DFT results

With PBEsol on HSE06 geometries, we obtain for Ge on the Si site complexed with Hf on the Si site (Ge_Si–Hf_Si) in β-silicon nitride (No. 176) (charge -1, spin 1/2, about C1 symmetry, nucleus: Si with 4 N at 1.65 to 1.74 Å, 3.09 Å from the atom with the most spin) (remark: this charge is never the stable one; the isotropic part lacks core polarization) a ²⁹Si isotropic hyperfine coupling constant of -57.9 MHz and an axial component b of the ²⁹Si hyperfine tensor (A∥ = a + 2b) of -2.88 MHz. Calculations on the band of the O-H stretch of weakly hydrogen-bonded OH bonded to Ga (one mode per cell) at the reacting site after the step O-H* + AlMe3 → O-AlMe2* + CH4 on a-InGaZnO₄ (6.9 OH/nm²) (1.2 nm² cell) with DFT-PBEsol (remark: one small patch, and a learned potential made the glass; the product may have lower forms) yield a bond length averaged over the stretching bonds of 0.978 Å. Calculations on Zr at an W site in a-W₄N (mean over sites) with PBEsol on r2SCAN geometries (remark: not checked against measurements; a learned potential made the glass) yield an E_f of the substitutional defect relative to bulk Zr and bulk W of -0.17 eV. Calculations on antisite C on the Si sublattice complexed with F on the C site (C_Si–F_C) in 4H-silicon carbide (4H polytype, charge 0, spin 1/2, on the hexagonal site of Si and the quasi-cubic site of C, about Cs symmetry) with DFT-HSE06 yield a spin population summed over all C atoms of 0.74 electrons, a spin population summed over all F atoms of 0.01 electrons and a spin population summed over all Si atoms of 0.24 electrons. Calculations on one aluminum atom adsorbed on a 1T-phase HfS₂ monolayer with transition-state theory on HSE06//r2SCAN+rVV10 with r2SCAN+rVV10's prefactor (remark: the same calculation in r2SCAN+rVV10 missed its lab check on barriers; the program warned about an electronic state; may depend on the cell and k-mesh) yield a hopping rate per path in the easiest direction at 25 °C of 1.2e+10 s⁻¹, a hopping rate per path in the easiest direction at 100 °C of 3.6e+10 s⁻¹ and a hopping rate per path in the easiest direction at 250 °C of 1.3e+11 s⁻¹. With ωB97X-D3(BJ), we obtain for the gas-phase transition state leading from Pt(CH₃)₂ and H₂S to the oxidative-addition product PtH(CH₃)₂(SH) (singlet path) a length of the S-H bond being cleaved of 1.78 Å, a MBO(S–H) for the breaking bond of 0.37, a forming Pt–S bond length of 2.34 Å, a Mayer bond order of the developing platinum–sulfur bond of 0.78, a forming Pt–H bond length of 1.59 Å and a Mayer bond order of the developing platinum–hydrogen bond of 0.63. With ωB97M-V/C-PCM//B3LYP-D4, we obtain for the breaking of the Al-O bond in a cluster model of Al₂O₃, AlCl₂(H₂O)-OAl(OH)₂(H₂O), on reaction with HCl in the aqueous phase (3 further explicit waters, etchant at 1 mol/L, its parts already together, a path on which the metal first binds the new group) (remark: this method missed its lab check; the change with temperature is unreliable; the metal has fewer neighbors than in many solids, so may react far more easily than its film; the metal may hold too few waters; ωB97M-V's barriers on metals are below measured ones; forms with a further bridge, which can be much lower, were left out) a per-bond log10 TST rate (rate in s⁻¹) for 1 M preassociated etchant at T = 80 °C of 3.9. Calculations on an In atom (bonded to 6 O; 2.43 Å from the defect) at interstitial H (charge +1; as a hydroxyl; nearest metals In at 2.4 Å, In at 2.4 Å, In at 2.7 Å, Ga at 2.7 Å and Ga at 2.9 Å) in amorphous ternary oxide containing indium and gallium in a mole ratio of 2 to 1 with HSE06 on r2SCAN geometries (remark: such values missed their lab check, which had only other elements; a learned potential made the glass) yield a nuclear quadrupole interaction constant C_Q(¹¹⁵In) of 252 MHz.